Computed values

Formula; Symmetry; Case; Theory; Remark; Mean density of states in a window of roughly ±0.4 eV centred on EF [states/eV per atom]
AlTi₂N; R3m; Ti-site vanadium (site 2 of 2), on 1 of 14 sublattice sites; vdW-DF-cx; -; 0.444
fcc gold; -; substitutional In atom, on 1 of 27 sublattice sites; r2SCAN meta-GGA; doubtful; 0.320
InPt₂ScSr; I-4m2; -; HSE06 hybrid DFT; -; 0.489
Pd₅Si; Cmcm; Si-site Al, on 1 of 6 sublattice sites; DFT (PBEsol); -; 0.729